Simulation summary

crystal & space group & system & functional & remark & result \\
\hline
freestanding HfO$_2$ membrane with (011) faces and 8 cation layers, derived from the polar oIII polymorph (Pca2_1) & - & polar axis c, with 1 × (O replaced by NH) on each face per 37 Å² cell & r2SCAN+rVV10 & not checked against measurements; it may have no barrier to the lower form; only metastable & interplanar spacing of cation planes 7 and 8, indexed from the surface the polarization points toward 1.535 angstrom \\
the reaction cyclo[CH(SiH3)CHCHCHCH]* → (Cp)* + SiH3* on Si-terminated C54-TiSi2(111) & - & - & harmonic transition-state theory on RPBE//rev-vdW-DF2 & the surface itself rearranges & lg(k$_{rev}$/s⁻¹) at 300 °C, site-normalised, unit coverages 5.5 \\
Al(CH3O)(CH3)2 adsorbed on Al-terminated Al3Ta(110) & - & - & RPBE//rev-vdW-DF2 & the same calculation in rev-vdW-DF2 missed its lab check & adsorption energy (negative values indicate binding) -0.99 eV; formation energy referenced to solid Al and gas-phase CH$_4$, H$_2$O and H$_2$ 0.98 eV \\
Ru atom at the Cu/Ta$_2$N coincidence interface with Cu(111) parallel to Ta-terminated trigonal Ta$_2$N(0001) & - & substituting on the most open Cu site, one solute atom per 0.72 nm², matched at 13:9 surface cells, rotated by 13.9°, Ta2N strained by -1.2% and -1.2% & r2SCAN & not checked against measurements; an idealized interface, with no sites tried inside the Ta2N & E$_{seg}$ relative to a substitutional site in bulk Cu (negative if bound) -0.72 eV \\
Si0.5Ge0.5(100), with OH on each dimer's Si and H on its Ge, on alternate sides of the row & - & reaction O-H* + SiMe3(NMe2) → O-SiMe3* + HNMe2 (SiMe3(NMe2) = (dimethylamino)trimethylsilane), 1.22 nm² cell, gas at 10 Pa & transition-state theory on HSE06-D3(BJ)//r2SCAN+rVV10 & r2SCAN+rVV10 missed its lab check on sticking probabilities; one random arrangement of the alloy & Arrhenius activation energy at 250 °C, relative to the adsorbed state 0.59 eV; base-10 logarithm of the unimolecular rate constant from the adsorbed state in s⁻¹ at 250 °C 6.0; log10 of the reverse rate constant in s⁻¹ at 250 °C 0.1; log10 γ (γ = reaction probability per collision) at 250 °C -4.3 \\
dissociative ionization of gaseous YCl$_3$(AsH$_3$) to YCl$_3$⁺ + AsH$_3$ + 2e⁻ by electron impact & - & - & CCSD(T)//ωB97X-D3(BJ) & not checked against measurements & minimum energy thermochemically required for the reaction at 0 K 11.45 eV \\
Ca1 Hg1 Pb1 & P6$_3$/mmc & r2SCAN structure & r2SCAN with spin–orbit coupling + Boltzmann transport with a constant relaxation time & the same calculation in r2SCAN missed its lab check on Hall coefficients for a constant mean free path & low-field Hall coefficient R$_0$ for H ∥ a at T = 295 K -6.93 ×10⁻¹⁰ m³/C; initial slope dρ_H/dB of the ordinary Hall resistivity at 295 K for B ∥ c (negative if electron-like) -10.7 ×10⁻¹⁰ m³/C; direction-averaged ordinary low-field Hall coefficient R$_H$ at 295 K (negative for electrons) -8.19 ×10⁻¹⁰ m³/C \\
a-InGaZnO (In:Ga:Zn = 4:2:3) & - & O atom (bonded to 1 In and 2 Ga at 1.82 to 2.20 Å), defect-free, quenched sample 3 & LAK on r2SCAN geometries & such values missed their lab check; a learned potential made the glass & oxygen-17 quadrupolar coupling C_Q 4.71 MHz \\